Compound  Symmetry  System  Method  Remark  Surface energy per unit area [J/m2]  measured
Cu2SiS3  Cmc2_1, No. 36  (3 1 0) facet  r2SCAN+rVV10  -  0.58  -
Nb3SeS3  P6_3/m, No. 176  (10-10) facet  r2SCAN+rVV10  -  0.86  -
HfSc3O4  Cmmm, No. 65  (1 2 0) facet  DFT-r2SCAN  -  0.81  -
AlCd2AgSe4  I-42m, No. 121  (1 0 2) facet  r2SCAN+rVV10  -  0.53  -
Ti2Ge3  Cmce, No. 64  (0 1 0) facet  DFT-r2SCAN  -  1.40  -
Ga6Ba5O14  Cmc2_1, No. 36  (1 1 0) facet  DFT-r2SCAN  perhaps lowered by a distortion  0.77  -
V2Mn5Pb3O16  P-3m1, No. 164  (11-20) facet  r2SCAN+U  -  1.06  -
hematite (iron(III) oxide)  -  (10-14) facet  r2SCAN+U  -  1.53  Fe2O3 (haematite, R-3c): mean surface energy = 1.357 J/m² (surface free energy in vacuo)
InGaN2  I-42d  (110) surface  DFT-r2SCAN  -  1.72  -
Al5Te4Se4  F-43m, No. 216  (2 1 0) facet  DFT-r2SCAN  -  0.14  -
Al2SeS2  I4_1md, No. 109  (1 1 0) facet  DFT-r2SCAN  -  0.53  -
Cd2SiO4  Pnma  (210) surface  DFT-r2SCAN  -  0.70  -
Fe3Zr2Ge  P6_3/mmc, No. 194  (10-10) facet  DFT-r2SCAN  -  2.24  -
Ba5GeBr4  I4/m, No. 87  (1 2 1) facet  DFT-r2SCAN  -  0.38  -
Cd2MgSe3  Imm2, No. 44  (0 1 0) facet  r2SCAN+rVV10  -  0.49  -
NGO  Pnma, No. 62  (0 0 1) facet  DFT-r2SCAN  -  1.51  -
Pd3Mn2  I4/mmm, No. 139  (0 0 1) facet  DFT-r2SCAN  -  1.40  -
BiLa4Te7  P-42m, No. 111  (0 0 1) facet  r2SCAN+rVV10  -  0.52  -
NiTi2Zr  Cmcm, No. 63  (0 0 1) facet, treated as non-magnetic  DFT-r2SCAN  -  2.23  -
Pd7Te  Fm-3m  (100) surface  DFT-r2SCAN  -  1.33  -
Cd2HgMgTe4  I-42m, No. 121  (0 0 1) facet  r2SCAN+rVV10  -  0.45  -
PdHf2  I4/mcm, No. 140  (3 2 1) facet  DFT-r2SCAN  -  1.91  -
Ag2SnTeSe2  Cmc21  (110) surface  r2SCAN+rVV10  -  0.38  -
manganese monogermanide  P2_13, No. 198  (1 0 0) facet  DFT-r2SCAN  -  1.01  -
ZnGeAsP  I2_12_12_1, No. 24  (0 0 1) facet  DFT-r2SCAN  may be polar  1.00  -
barium zinc fluoride  Cmc2_1, No. 36  (0 1 0) facet  r2SCAN+rVV10  -  0.46  -
CdCu2GeTe3Se  Cm, No. 8  (0 2 1) facet  DFT-r2SCAN  may be polar  0.39  -
IrMnZr  Imma, No. 74  (1 0 0) facet  DFT-r2SCAN  -  2.24  -
HfZnN2  Pna2_1, No. 33  (2 1 0) facet  DFT-r2SCAN  perhaps lowered by a distortion  1.77  -
Nb8Ru  Fmmm  (001) surface  r2SCAN+rVV10  -  2.66  -
LuYO4  Cm, No. 8  (0 0 1) facet  DFT-r2SCAN  -  1.13  -
tin(II) chloride fluoride  Pnma, No. 62  (0 1 1) facet  r2SCAN+rVV10  -  0.27  -